Computed values

monoclinic B₂CaS₄ (space group Cc), neutral point defect Vac_S (site 4 of 4), 42-atom simulation cell, with respect to the elemental phases; DFT-r2SCAN; defect formation energy: 1.55 eV
rhombohedral ordered In₀.₇₅Al₀.₂₅As (space group R3̄m), neutral point defect Al_As (next to 6 In), 32-atom simulation cell, with respect to the elemental phases; DFT-PBEsol (remark: doubtful); defect formation energy: 0.76 eV
tetragonal CoTi₂W (space group P4/mmm), neutral point defect Vac_Co, 32-atom simulation cell, with respect to the elemental phases; DFT-PBEsol; defect formation energy: 1.96 eV
TaRuCo2 (space group I4/mmm), neutral Ru vacancy, 32-atom cell, from the pure elements; DFT-HSE06 (remark: doubtful: it includes the strain energy of another functional's geometry); defect formation energy: 2.47 eV
tetragonal Pd₃Sc₄Zn (space group P4/mmm), neutral point defect Vac_Pd (next to 5 Pd, 8 Sc and 1 Zn), 32-atom simulation cell, with respect to the elemental phases; DFT-r2SCAN; defect formation energy: 2.46 eV
tetragonal AlCa₂Ge₄Pt₃ (space group P4̄m2), neutral point defect Vac_Pt (5-fold site), 30-atom simulation cell, with respect to the elemental phases; DFT-HSE06 (remark: doubtful: it includes the strain energy of another functional's geometry); defect formation energy: 2.11 eV
Ta5W5Mo2 (space group C2/m), neutral Ta vacancy (next to 2 Mo, 6 Ta and 6 W), 36-atom cell, from the pure elements; DFT-HSE06 (remark: doubtful: it includes the strain energy of another functional's geometry); defect formation energy: 4.85 eV
monoclinic MgMnO₂ (space group C2/m), neutral point defect Liᵢ, 32-atom simulation cell, with respect to the elemental phases; r2SCAN+rVV10 (remark: doubtful: it includes the strain energy of another functional's geometry); defect formation energy: 3.49 eV
orthorhombic Al₂InN₅Sc₂ (space group Imm2), neutral point defect Sc_Al (site 1 of 2), 50-atom simulation cell, with respect to the elemental phases; MACE-MPA-0 (machine-learned potential); defect formation energy: -1.45 eV
cubic AuCuSn (space group F4̄3m), neutral point defect Au_Cu, 24-atom simulation cell, with respect to the elemental phases; DFT-HSE06 (remark: doubtful: it includes the strain energy of another functional's geometry); defect formation energy: 0.12 eV
GaBAs2 (space group P3m1), neutral B-on-As antisite (site 2 of 6), 48-atom cell, from the pure elements; DFT-r2SCAN; defect formation energy: 2.90 eV
monoclinic As₃In₈P₄Sb (space group Cm), neutral point defect Vac_In (site 6 of 8), 32-atom simulation cell, with respect to the elemental phases; DFT (LDA) (remark: doubtful: it includes the strain energy of another functional's geometry); defect formation energy: 3.64 eV